Computed values

When P substituting for Al at the (101)[010] symmetric tilt grain boundary in θ-CuAl2 (substituting on the most compressed Al site, one solute atom per 0.92 nm²) is calculated with r2SCAN (remark: not checked against measurements; a lower structure of the clean boundary exists), the E_seg relative to a substitutional site in bulk CuAl2 (negative if bound) is -0.11 eV.